First-principles data

Q: What does rev-vdW-DF2 give for the dissociation of adsorbed TiNI3 into adsorbed TiI3 and adsorbed N on the N/Ti-terminated (100) surface of TiN?
A: The length of the breaking Ti-N bond in the transition state is 3.38 angstrom, the magnitude of the TS imaginary frequency with the slab atoms held fixed is 140 cm⁻¹, the Bader charge on the adsorbate in the transition state (net) is -0.91 e and the zero-point energy correction to the forward activation energy is -0.04 eV.

Q: What does rev-vdW-DF2 give for the reaction Ti(N(CH3)2)3(Cp)* + H* → Ti(N(CH3)2)2(Cp)* + HN(CH3)2* on Si-terminated C54-TiSi2(111) (remark: the saddle is only one stage's, and another may be higher; DFT didn't follow the whole path)?
A: The length of the breaking Ti-N bond in the transition state is 2.04 angstrom, the N–H distance in the transition state, forming bond is 1.68 angstrom, the magnitude of the TS imaginary frequency with the slab atoms held fixed is 673 cm⁻¹, the Bader charge on the adsorbate in the transition state (net) is -0.14 e and the zero-point energy correction to the forward activation energy is -0.10 eV.